- rutile titanium dioxide, Ti-site Re, total magnetization (μB): 3 for q = 0, 4 for q = -1: DD-r2SCAN + one-dimensional multiphonon theory with HSE06 coupling (remark: the spin is unsure; depends on the cell's size; from an extrapolated curve; such values missed their lab check badly, and real capture can be far faster) direct non-radiative multiphonon capture cross-section for electrons at 300 K, defect initially in charge state 0 4.7e-16 cm²
- Hf2Si2O5N2 (amorphous), reaction Si-N + H2 → Si-H + H-N of one molecule with one Si-N bond, at one 1.74 Å bond picked as typical, with the attacked Si bonded to 1 O and 3 N, and the leaving N to 2 Si and 1 Hf at angles of 91° and 138° to the bond, before the molecule comes: r2SCAN+rVV10 (remark: a learned potential made the glass) Bader charge on the attacked Si atom 3.12 e, atoms-in-molecules (AIM) net charge of the leaving nitrogen -2.10 e
- gaseous FeCpEt(CO)2, name: dicarbonyl(cyclopentadienyl)(ethyl)iron: ωB97M-V without VV10//ωB97X-D3(BJ) μ_tot 2.39 D
- GaP (F-43m) with C on 1.56% of the P sites (3.9×10²⁰ cm⁻³), periodic array of neutral dopants, at the undoped r2SCAN lattice, no spin-orbit coupling: r2SCAN (remark: not checked against measurements) valence band maximum minus Fermi energy for the pristine crystal with an equal number of holes in the rigid-band picture 0.137 eV, DOS(E_F) of the pristine host under equivalent rigid-band hole doping 4.3e+21 per eV per cm³
- reaction NH3* → NH2* + H* on Ir(111) precovered with 1.9 hfac per nm², 1.61 nm² cell, hfac: hexafluoroacetylacetonate: harmonic transition-state theory on RPBE//rev-vdW-DF2 (remark: the layer rearranges into a higher form than its reference, and a lower one may exist) log10 of the reverse rate constant in s⁻¹ at 300 °C, per site at unit coverages 7.6
- amorphous oxide of Ga and Zn in the atomic ratio 2:1, O atom (neighbours Ga at 1.81 Å (which has 4 O), Ga at 1.87 Å (4 O), Zn at 2.05 Å (5 O); 3.09 Å from the defect) at an O vacancy holding one H (charge +1; as H on metal; the missing O was bonded to 3 Ga; nearest metals Ga at 1.7 Å, Ga at 2.1 Å, Ga at 3.0 Å, Ga at 3.0 Å and Zn at 3.1 Å): LAK ΔSCF on r2SCAN geometries (remark: not checked against measurements; a learned potential made the glass; without the cell's charged background, about 0.2 eV higher per unit of positive charge) O 1s core-level binding energy shift relative to the O average in the defect-free film 0.77 eV
- Ta(NtBu)(NEt2)3 adsorbed on bare β-Ga2O3(010), undissociated, 0.49 molecules/nm²: HSE06-D3//r2SCAN+rVV10 (remark: not checked against measurements; the surface is metastable, as it has a lower form) E_slab+ads − E_slab − E_ads,free -4.03 eV
- Sn on Si's site near the interface of SiO2 on the polar faces of 4H-SiC, 1.2 Å into the amorphous SiO2 from interface 2, the C face, (000-1), of 4H-SiC against SiO2, at a site bonded to 1 C + 3 O: r2SCAN (remark: one site in one model; shallow levels aren't counted; includes a wider rearrangement of the stack; its depth differs with its charge) equilibrium defect charge at E_F − E_V = 0, referenced to the 4H-SiC valence band 0.00 e, equilibrium charge state at E_F = E_C in 4H-SiC -2 e
- ordered Hf0.5Zr0.5O2 in No. 7, Si-Ga pair (Si_Hf–Ga_Hf), polar orthorhombic phase, Hf and Zr in alternate (001) planes, charge 0, spin 1/2, about C1 symmetry, nucleus: Ga with 4 O at 1.89 to 1.96 Å, part of the defect, 2.89 Å from the atom with the most spin: DD-PBE0 on HSE06 geometries (remark: a lower, rearranged state exists) nuclear quadrupole coupling constant (NQCC) of gallium-69 23.4 MHz, Voronoi spin population of the atom -0.001 electrons
- the gas-phase ligand exchange PtF6 + In(CH3)3 → Pt(CH3)F5 + In(CH3)2F: CCSD(T)//ωB97X-D3(BJ) (remark: not checked against measurements; a large T1 diagnostic; a species has a lower, rearranged form; strong spin-orbit coupling is left out; a species is a high-lying triplet, not what would really form) H(products) − H(reactants) at 298 K -220.3 kJ mol⁻¹
- reaction TiCpCl3* → TiCpCl2* + Cl* on Si-terminated C54-TiSi2(111) precovered with 8.8 Cl per nm², in-plane cell area 1.36 nm²: rev-vdW-DF2 (remark: this method missed its lab check on clean surfaces' barriers; the layer has a lower arrangement that the search missed; the surface itself rearranges; counts from the reactant's rearranged layer; the top may be too high, as its layer is in a higher form than the reactant's; the search may have missed a lower arrangement of the layer; may include a further rebuilding of the surface; no saddle, and the path may rise further) highest energy on the proposed pathway, relative to the vapour-phase reactant 1.37 eV
- bare Ru(0001), O atom (bonded to C and Ru; O-C 1.25 Å, O-Ru 2.11 Å) of intact adsorbed Ru(acac)3, coverage 0.63 per nm²: PBEsol ΔSCF on r2SCAN+rVV10 geometries (remark: its lab check passed, but had no case like this; partly dissociated, with a bond stretched by over 18%) O 1s binding energy (referenced to the Fermi level, calibrated to one measured line) 531.06 eV